formula; space group; method; E_f [eV/atom]
tetragonal Al4PAs2Sb; P-42m; DFT-LDA; -0.39